crystal, space group, system, method, remark, result
Si3N4/Si(001), -, N atom (bonded to 3 Si at 1.75 to 1.78 Å; 2.4 Å from the defect's centre; 1.7 Å into the amorphous Si3N4 from the interface) at an N vacancy (charge +1; 1.6 Å into the amorphous Si3N4 from the interface) in a stack, PBEsol ΔSCF on HSE06 geometries, atoms' shifts narrowly missed their lab check; one small model of the interface, "E_B(N 1s, with defect) − E_B(N 1s, same atom without defect) 0.40 eV; N 1s chemical shift due to initial-state effects, relative to the same atom in the defect-free system 0.58 eV; final-state term of ΔE_B(N 1s) relative to the same atom in the defect-free model -0.18 eV"
α-cristobalite SiO2(101) with 4.9 single silanols per nm², -, "N atom (in C10H24N3O3W; bonded to C and W; one of 2 alike) of the adsorbed product of the step O-W(NtBu)2(NMe2)* + O3 → O-W(NtBu)2(NMeCH2-OOOH)* (earlier: W(NtBu)2(NMe2)2 binds at O-H and loses NMe2 as HNMe2), coverage 0.61 per nm²", r2SCAN ΔSCF on r2SCAN+rVV10 geometries, not checked against measurements; the product may have lower forms, core-level N 1s binding-energy shift (relative to N bonded to C and W in gaseous W(NtBu)2(NMe2)2) 0.81 eV; initial-state part of the N 1s shift (relative to N bonded to C and W in gaseous W(NtBu)2(NMe2)2) 1.30 eV; final-state (screening) part of the N 1s shift (relative to N bonded to C and W in gaseous W(NtBu)2(NMe2)2) -0.49 eV
bare Mo(110) surface, -, "N atom (in C8H24N4Ta; bonded to 2 C and Ta, and to Mo of the surface; N-C 1.46 to 1.47 Å, N-Ta 2.15 Å, N-surface Mo 2.27 Å) of reacted Ta(NMe2)5 (split into C8H24N4Ta (on Mo) and C2H6N (on Mo)), at a coverage of 0.89/nm²", PBEsol ΔSCF on r2SCAN+rVV10 geometries, not checked against measurements; other products may be lower, "core-level N 1s binding-energy shift (relative to N bonded to 2 C and Ta in gaseous Ta(NMe2)5, a mean over 5 such atoms, after adding the adsorbate-free surface's work function) 0.80 eV"
"Al2O3 (amorphous, 7.2 surface OH per nm²)", -, "N atom (in C16H41HfN4; bonded to H, 2 C and Hf) of reacted Hf(NEt2)4 (turned into C16H41HfN4 (with H from the slab, on O)), at a coverage of 0.45/nm²", HSE06 ΔSCF on r2SCAN+rVV10 geometries, "not checked against measurements; one small patch, and a learned potential made the glass; the surface is metastable, as it has a lower form; other products may be lower", N 1s BE shift from N bonded to 2 C and Hf in gas-phase TDEAH precursor 1.69 eV
gaseous methylhydrazine (MeNHNH2), -, "N atom (bonded to H, N and C), isolated gas-phase molecule", CCSD(T) with a fixed core hole on r2SCAN+rVV10 geometries, -, XPS chemical shift of N 1s vs. N bonded to 3 H in NH3(g) 0.18 eV
4H-SiC(11-20) surface covered with nitrided SiO2, -, N atom (bonded to 1 H at 1.03 Å and 3 Si at 1.84 to 1.87 Å; bonded to the added H; 1.1 Å into the 4H-SiC from the interface) at interstitial H (charge +1; 1.9 Å into the 4H-SiC from the interface) in a stack, PBEsol ΔSCF on HSE06 geometries, atoms' shifts narrowly missed their lab check; one small model of the interface, "E_B(N 1s, with defect) − E_B(N 1s, same atom without defect) 2.21 eV; N 1s chemical shift due to initial-state effects, relative to the same atom in the defect-free system 2.13 eV; final-state term of ΔE_B(N 1s) relative to the same atom in the defect-free model 0.08 eV"
wurtzite GaN, P63mc, "Sr on Ga's site, charge -1, atom: N with 3 Ga at 1.88 Å and 1 Sr at 2.33 Å, 2.3 Å from the defect", HSE06 ΔSCF on r2SCAN geometries, such values missed their lab check, N 1s BE shift vs. pristine crystal -1.46 eV
clean Ge(100)-p(2×2) with buckled dimers, -, "N atom (in C8H24N4Ta; bonded to 2 C and Ta; N-C 1.45 to 1.46 Å, N-Ta 2.04 Å) of the adsorbed product of the step Ta(NMe2)5 → Ta(NMe2)4* + NMe2*, at a coverage of 0.78/nm²", HSE06 ΔSCF on r2SCAN+rVV10 geometries, not checked against measurements; the product may have lower forms, "ΔBE(N 1s) referenced to N with 2 C neighbors and one Ta neighbor in gaseous Ta(NMe2)5, 5-atom average 0.31 eV"